| Compound | System | Theory | Remark | Core-level Ir 4f7/2 binding energy (from the Fermi level, calibrated to one measured line) [eV] | Core-level Ir 4f7/2 binding-energy shift (relative to the substrate's own line) [eV] |
|---|---|---|---|---|---|
| pristine iridium (111) substrate | surface Ir atom (bonded to 9 Ir, and to N of the adsorbate; 0.1 Å above the adsorbate-free surface's top heavy atom) beside intact adsorbed pyridine, at a coverage of 0.98/nm² | PBEsol ΔSCF on r2SCAN+rVV10 geometries | its lab check passed, but had no case like this | 60.52 | -0.28 |